DFT results

r2SCAN gives tetragonal Ho₅BTe₄ (I4) a shear modulus μ of 37 GPa and an elastic modulus of 92 GPa.